CoCuSn8 (C222, #21) by vdW-DF-cx => volume 23.3 Å³/atom